Q: What does r2SCAN+rVV10 give for GeH4 adsorbed on Si₀.₅Ge₀.₅(100)-(2×1) with the dangling bond of each dimer atom saturated by one H (slab cell with a surface area of 1.22 nm²) (remark: one random arrangement of the alloy)?
A: The minimum Ge(molecule)–H(surface) distance is 3.10 angstrom.